Computed values

NiScSi (space group Pnma, #62) / r²SCAN / dimensionless electron–phonon coupling (EPC) strength λ: 0.36 / percentage of the electron-phonon coupling constant λ from the three lowest branches: 25 % / superconducting transition temperature: 0.14 K / anisotropic superconducting transition temperature: 0.16 K / McMillan superconducting critical temperature: 0.16 K / Tc (Allen-Dynes): 0.17 K
CaGaMnO5Sr (space group C2, #5) / r2SCAN+U / Sr RMS displacement per axis at 298 K: 0.079 Å / Ca RMS displacement per axis at 298 K: 0.082 Å / Mn RMS displacement per axis at 298 K: 0.069 Å / Ga RMS displacement per axis at 298 K: 0.070 Å / O RMS displacement per axis at 298 K: 0.087 Å
bismuth selenide iodide (BiSeI) (space group Pnma, #62) / r2SCAN+rVV10 and r2SCAN / αe: 1.36 / polaronic binding energy of a conduction electron: 18 meV / polaronic electron mass: 0.41 mₑ / valence-band Fröhlich constant: 2.35 / binding energy of the hole polaron: 32 meV / hole-polaron mass m_pol: 1.4 mₑ
As2Cs2Pd (space group Cmcm, #63), electrons / HSE06 + spin-orbit coupling / maximum PF/τ at 300 K: 17 ×10¹⁰ W/(m K² s) / maximum PF/τ at 600 K: 36 ×10¹⁰ W/(m K² s) / maximum PF/τ at 900 K: 51 ×10¹⁰ W/(m K² s)